## orthorhombic Ni4ScP3 (space group Amm2)
DFT (r2SCAN) results
ΔEf: -0.77 eV/atom

## orthorhombic Sn2SrO3 (space group Pnma)
DFT (r2SCAN) results
ΔEf: -1.90 eV/atom

## triclinic Be3Hg12OSe15 (space group P1), no spin
r²SCAN+rVV10 results
ΔEf: -0.38 eV/atom

## hexagonal Ni9Li5P7 (space group P-6)
DFT (r2SCAN) results
ΔEf: -0.68 eV/atom